DFT results

1. Cd2InVAs4 [I-4], under biaxial strain of +1.5% in the (001) plane, other dimensions fixed: DFT-PBEsol density of states within about 0.2 eV of the Fermi level 0.201 states/eV per atom, energy relative to the unstrained cell 4.557 meV/atom, mean in-plane stress, positive in tension 1.821 GPa
2. MnCoAl2 [P4/mmm]: WC density of states within about 0.2 eV of the Fermi level 0.671 states/eV per atom, mean Fermi velocity 2.991 10⁵ m/s, spin polarisation near the Fermi level -65.95 %, largest spin moment on one atom 1.566 μB, magnetocrystalline anisotropy (positive for an easy axis) -0.059 meV/atom, magnetocrystalline anisotropy per volume (positive for an easy axis) -0.789 MJ/m³
3. Mg3Pd4Hg2 [P-3m1]: optB86b-vdW density of states within about 0.2 eV of the Fermi level 0.354 states/eV per atom
4. Pd3CoPtNi5 [Pm], biaxial ε∥ = +3%, (001) plane: BEEF-vdW density of states within about 0.2 eV of the Fermi level 1.418 states/eV per atom, spin polarisation near the Fermi level -73.73 %, largest spin moment on one atom 1.918 μB
5. Ag3Cu5 [P2/m]: DFT-r2SCAN (remark: doubtful: the k-mesh, or the interpolation on it, may be too coarse) density of states within about 0.2 eV of the Fermi level 0.281 states/eV per atom
6. Co3CuInSb [P3m1]: WC density of states within about 0.2 eV of the Fermi level 0.754 states/eV per atom, spin polarisation near the Fermi level 13.28 %, largest spin moment on one atom 0.478 μB
7. Pt5Ag [P-62m]: DFT-r2SCAN density of states within about 0.2 eV of the Fermi level 1.545 states/eV per atom, shear modulus (Hill average) 48.25 GPa, Young's modulus (Hill average) 135.0 GPa, elastic constant C11 300.5 GPa, elastic constant C12 187.5 GPa, elastic constant C13 175.5 GPa
8. SnNS3 [R-3]: r2SCAN+rVV10 density of states within about 0.2 eV of the Fermi level 0.239 states/eV per atom
9. Zr2GeC MAX phase, biaxial ε∥ = +1.5%, (0001) plane: DFT-HSE06 density of states within about 0.2 eV of the Fermi level 0.295 states/eV per atom, energy relative to the unstrained cell 6.765 meV/atom, mean in-plane stress, positive in tension 4.250 GPa
10. Ca2Pt2Pd2P3 [I-4m2]: TASK density of states within about 0.2 eV of the Fermi level 0.335 states/eV per atom
11. YGe2 [I41/amd], +2% biaxial strain in the (001) plane, other dimensions held: BLYP density of states within about 0.2 eV of the Fermi level 0.354 states/eV per atom
12. quaternary Heusler CrFeCoGe [F-43m], biaxial ε∥ = +0.8%, (001) plane: r2SCAN+rVV10 density of states within about 0.2 eV of the Fermi level 0.518 states/eV per atom, mean Fermi velocity 1.871 10⁵ m/s, spin polarisation near the Fermi level 93.69 %, largest spin moment on one atom 2.030 μB, orbital moment of the most magnetic element -0.011 μB, energy relative to the unstrained cell 0.653 meV/atom
13. L12 PdCu3 [Pm-3m], +1.5% uniaxial strain along [110]: DFT-PBEsol (remark: doubtful: the k-mesh, or the interpolation on it, may be too coarse) density of states within about 0.2 eV of the Fermi level 0.378 states/eV per atom, mean Fermi velocity 6.910 10⁵ m/s
14. Hf2Ni3Cu3 [R32]: DFT-r2SCAN density of states within about 0.2 eV of the Fermi level 0.427 states/eV per atom
15. ordered TiGe0.4Si0.6 [P2/m]: r2SCAN+rVV10 density of states within about 0.2 eV of the Fermi level 0.480 states/eV per atom
16. CdMn3Se2Te2 [R3m], at 0.5 GPa: DFT (LDA) (remark: not the ground state) density of states within about 0.2 eV of the Fermi level 0.377 states/eV per atom, spin polarisation near the Fermi level -74.84 %, largest spin moment on one atom 4.751 μB